Computed values

Q: What does r²SCAN+U give for NaMnO₂ (space group Pmmn, orthorhombic)?
A: The Mn–O nearest-neighbor distance is 1.92 angstrom and the Na–O nearest-neighbor distance is 2.34 angstrom.

Q: What does r²SCAN+rVV10 give for Tl₂CeI₄Br₂ (space group C2/m, monoclinic)?
A: The Ce–Br nearest-neighbor distance is 2.76 angstrom, the Ce–I nearest-neighbor distance is 3.01 angstrom and the Tl–Br nearest-neighbor distance is 3.36 angstrom.

Q: What does r²SCAN+rVV10 give for Fr₈Sb₂Te (space group Immm, orthorhombic)?
A: The Fr–Te nearest-neighbor distance is 3.86 angstrom, the Fr–Sb nearest-neighbor distance is 3.92 angstrom and the NN Fr–Fr separation is 3.99 angstrom.

Q: What does r2SCAN give for Sr₂Mg₁₆In (space group R3m, rhombohedral)?
A: The Mg–In nearest-neighbor distance is 2.99 angstrom, the NN Mg–Mg separation is 3.01 angstrom, the Sr–In nearest-neighbor distance is 3.57 angstrom and the Sr–Mg nearest-neighbor distance is 3.69 angstrom.

Task: estimate the r2SCAN result for Y₂Fe₂Ga₂C (space group C2/m, monoclinic).
Answer: Fe–C nearest-neighbor distance 1.87 angstrom, Fe–Ga nearest-neighbor distance 2.47 angstrom and Y–C nearest-neighbor distance 2.52 angstrom

Task: estimate the r2SCAN result for Ag₃GaAl₆ (space group P-3m1, trigonal).
Answer: Ag–Al nearest-neighbor distance 2.77 angstrom and Ga–Al nearest-neighbor distance 2.83 angstrom

Task: estimate the r2SCAN result for Zr₃Cu₄Si₄ (space group Immm, orthorhombic).
Answer: Cu–Si nearest-neighbor distance 2.34 angstrom and Zr–Si nearest-neighbor distance 2.78 angstrom

Q: What does r2SCAN give for FrY(CO3)2 (space group C2/c)?
A: The C–O nearest-neighbor distance is 1.27 angstrom, the Y–O nearest-neighbor distance is 2.32 angstrom and the Fr–O nearest-neighbor distance is 3.04 angstrom.